bare Ru(0001) surface, C atom (bonded to 4 C) of intact adsorbed tBuCOOH, coverage 0.99 × 10¹⁴ cm⁻²; RPBE ΔSCF on r²SCAN+rVV10 geometries (remark: its lab check passed, but had no case like this; the hole is probably overscreened in this small cell; a charge-transfer final state, so the main line may lie higher); Fermi-referenced C 1s XPS binding energy calibrated to a single measured peak: 285.87 eV
α-cristobalite SiO2(101) with 2.4 OSiMe3 and 2.4 OH per nm², surface C atom (bonded to 3 H, and to F of the adsorbate; 0.9 Å below the adsorbate-free surface's top heavy atom) beside reacted XeF2 (split into Xe (with no bond to the surface), F (on Si) and CH3F (with CH3 from the slab, with no bond to the surface)), coverage 0.61 per nm²; r²SCAN ΔSCF on r²SCAN+rVV10 geometries (remark: its lab check passed, but had no case like this; one of several forms of this termination; other products may be lower); C 1s binding energy (referenced to the vacuum level of the adsorbate-free surface, calibrated to one measured line): 292.08 eV
bare Mo(110) surface, C atom (bonded to 3 H and N; one of 9 alike) of intact adsorbed Ta(NMe2)5, coverage 0.89 × 10¹⁴ cm⁻²; r²SCAN ΔSCF on r²SCAN+rVV10 geometries (remark: its lab check passed, but had no case like this; partly dissociated, with a bond stretched by over 18%; at best metastable, as a reacted form is lower); Fermi-referenced C 1s XPS binding energy calibrated to a single measured peak: 285.50 eV
bare RuAl (110) substrate, C atom (bonded to 3 H and Al) of intact adsorbed AlMe2(OiPr), coverage 1.00 × 10¹⁴ cm⁻²; PBEsol ΔSCF on r²SCAN+rVV10 geometries (remark: its lab check passed, but had no case like this; at best metastable, as a reacted form is lower); Fermi-referenced C 1s XPS binding energy calibrated to a single measured peak: 283.54 eV
Ir(111), with a quarter layer of O in fcc hollows (2×2), C atom (bonded to 3 H and C) of intact adsorbed Pt(MeCp)Me3, coverage 0.98 per nm²; r²SCAN ΔSCF on r²SCAN+rVV10 geometries (remark: its lab check passed, but had no case like this); Fermi-referenced C 1s XPS binding energy calibrated to a single measured peak: 285.11 eV
clean Si(100)-p(2×2) with buckled dimers, C atom (bonded to H and 2 C) of intact adsorbed hexafluoroacetylacetone (enol), coverage 0.85 × 10¹⁴ cm⁻²; HSE06 ΔSCF on r²SCAN+rVV10 geometries (remark: its lab check passed, but had no case like this; less sure, as electrons probably drifted into a level that the hole pulls down); C 1s binding energy (referenced to the vacuum level of the adsorbate-free surface, calibrated to one measured line): 289.79 eV
bare α-Al2O3(0001), C atom (bonded to 3 H and C; C-C 1.48 Å) of intact adsorbed acetylacetone (enol), coverage 0.73 per nm²; HSE06 ΔSCF on r²SCAN+rVV10 geometries (remark: at best metastable, as a reacted form is lower); C 1s binding energy (referenced to the vacuum level of the adsorbate-free surface, calibrated to one measured line): 290.74 eV
hydroxylated monoclinic HfO2(-111) surface (2.3 terminal OH/nm², 2.3 bridging OH/nm²), C atom (bonded to H, 2 C and Ru; one of 5 alike) of intact adsorbed (2,4-dimethylpentadienyl)(ethylcyclopentadienyl)ruthenium, coverage 0.76 × 10¹⁴ cm⁻²; HSE06 ΔSCF on r²SCAN+rVV10 geometries (remark: its lab check passed, but had no case like this); C 1s binding energy (referenced to the vacuum level of the adsorbate-free surface, calibrated to one measured line): 289.97 eV
bare W(110) surface, C atom (in C8H10O2Ru; bonded to 3 C and Ru; one of 2 alike) of reacted tricarbonyl(2,3-dimethylbutadiene)ruthenium (split into C8H10O2Ru (on W) and CO (on W)), coverage 0.88 × 10¹⁴ cm⁻²; r²SCAN ΔSCF on r²SCAN+rVV10 geometries (remark: its lab check passed, but had no case like this; other products may be lower; a charge-transfer final state, so the main line may lie higher); Fermi-referenced C 1s XPS binding energy calibrated to a single measured peak: 284.77 eV